First-principles data

When the elementary step CC(O)C(O)O* + * → CCO* + CO2* on Cu(111) is calculated with r2SCAN+rVV10//rev-vdW-DF2 (remark: not checked against measurements), the reaction energy with each species adsorbed separately is -1.41 eV.

When the reaction Ru(tmm)(CO)3 → Ru(tmm)(CO)2* + CO (Ru(tmm)(CO)3 = tricarbonyl(trimethylenemethane)ruthenium) at a full inhibitor layer of acetic acid (bound by AcOH + OH* → C2H3O2* + H2O; 4.5 per nm²), less one molecule per cell, on hydroxylated monoclinic ZrO2(-111), with 4.5 bridging OH per nm² (1.33 nm² cell) is calculated with optB88-vdW//r2SCAN+rVV10 (remark: not checked against measurements), the ΔEr for forming the adsorbed products from the non-interacting reactants is 0.75 eV and the ΔE_rxn (separated reactants → separated products) is 1.09 eV.

We ran rev-vdW-DF2 on the reaction C2* → 2 C* on Si-terminated IrSi(011) (axes b < a < c) (remark: not checked against measurements) and found that its reaction energy with each species adsorbed separately is 1.44 eV.

When the reaction O-Hf(NEtMe)3* + AcOH → O-Hf(NEtMe)2(OAc)* + HNEtMe (co-reactant's ligand exchange; following O-H* + Hf(NEtMe)4 → O-Hf(NEtMe)3* + HNEtMe; the grafted Hf is bonded to one O and one OH of the surface) on α-cristobalite SiO2(101) with 4.9 Q3 silanols (single Si-OH) per nm² (1.63 nm² cell) is calculated with rev-vdW-DF2//r2SCAN+rVV10 (remark: not checked against measurements; other bonds change too), the ΔE_rxn from the separated reactants to the separated products is -1.78 eV and the reaction energy excluding product desorption (separated reactants to adsorbed products) is -1.58 eV.

We ran RPBE//r2SCAN+rVV10 on the reaction Br* + H* → HBr(g) (recombinative desorption) at two neighbouring atoms of a step's edge (C-Br and C-H) on otherwise H-covered 4H-SiC(0001) with bilayer steps (2.62 nm² cell) (remark: not checked against measurements) and found that its overall reaction energy, products separated is 2.51 eV.

When SiBr3Cl(ads) → SiBr2Cl(ads) + Br(ads) on Si-terminated C54-phase TiSi2(111) is calculated with optB88-vdW//rev-vdW-DF2 (remark: not checked against measurements), the reaction energy with each species adsorbed separately is -0.92 eV.

We ran RPBE//rev-vdW-DF2 on the reaction CH3NHCH* → CH3NHC* + H* on Mo(110) (remark: not checked against measurements) and found that its reaction energy with each species adsorbed separately is -0.54 eV.

We ran rev-vdW-DF2//r2SCAN+rVV10 on the etch step (*Si)2(*SiF)SiF + F2(g) → (*Si)(*SiF)SiF2 + *SiF (F2 breaking the Si-Si back bond; biaxially strained by +2%) on silicon (100) surface in the 2×1 reconstruction with one fluorine atom at each end of every dimer (1.23 nm² cell) (remark: not checked against measurements) and found that its reaction energy ΔEr (product relative to isolated reactants) is -6.90 eV.

We ran r2SCAN+rVV10//rev-vdW-DF2 on the reaction CNH2* → CNH* + H* on Ru(10-11) (remark: not checked against measurements) and found that its reaction energy with each species adsorbed separately is -0.29 eV.

We ran optB88-vdW//rev-vdW-DF2 on the reaction CH3O* → CH3* + O* on Si-terminated ZrSi2(021) (axes c < a < b) (remark: not checked against measurements) and found that its reaction energy with each species adsorbed separately is -1.40 eV.

We ran r2SCAN+rVV10//rev-vdW-DF2 on the step in which adsorbed CH2CHCO and adsorbed O react to give adsorbed CHCHCO and adsorbed OH on Co(0001) (remark: not checked against measurements) and found that its reaction energy with each species adsorbed separately is 0.10 eV.

We ran RPBE//rev-vdW-DF2 on the elementary step CNC(CH3)NCO* + * → CH3C(N)NC* + CO* on Ir(111) (remark: not checked against measurements) and found that its reaction energy with each species adsorbed separately is -0.34 eV.

We ran RPBE//r2SCAN+rVV10 on the etch step *RhF2 + *F → RhF3(g) (the Rh is an adatom, and takes F from the terrace) on Rh(111) with 4.0 F per nm² on its terrace (0.99 nm² cell) (remark: not checked against measurements; its electronic state is in doubt; r2SCAN+rVV10's magnetism here may be an artefact; the open-shell product is less sure) and found that its ΔE_rxn including desorption of the products is 2.19 eV, its energy of the desorbed gaseous product relative to its adsorbed state is 1.80 eV and its desorption energy of the gas-phase product from its most stable adsorbed configuration found is 2.29 eV.

We ran optB88-vdW//rev-vdW-DF2 on the reaction CH3C(CH)NCHCHNC(CH3)CH3* → CH3C(CH)NCHCHNC(CH2)CH3* + H* on Al/Ni-terminated NiAl(110) (remark: not checked against measurements) and found that its reaction energy with each species adsorbed separately is 0.17 eV.

We ran r2SCAN+rVV10 on the reaction [C4H9O3P]H* + Ru(EtCp)2 → [C4H9O3P]Ru(EtCp)* + EtCpH (Ru(EtCp)2 = bis(ethylcyclopentadienyl)ruthenium) at a full inhibitor layer of butylphosphonic acid (bound by BuPO3H2 + OH* → PC4H10O3* + H2O; 5.4 per nm²) on amorphous Al2O3 surface bearing 7.2 OH groups per nm² (1.11 nm² cell) (remark: not checked against measurements; one patch of a glass that a learned potential made; the reference layer relaxed to a lower form; the slab has a lower form) and found that its ΔEr for forming the adsorbed products from the non-interacting reactants is 2.32 eV.

We ran r2SCAN+rVV10 on the etch step ClF3(g) → ClF (near the surface, with no covalent bond to it) + 2 F (each on 1 Ir) (ClF3 breaking its Cl-F bond) on clean IrO2(110) surface (1.20 nm² cell) (remark: not checked against measurements; a structure isn't fully relaxed) and found that its ΔE from the separated reactants to the product is -5.23 eV.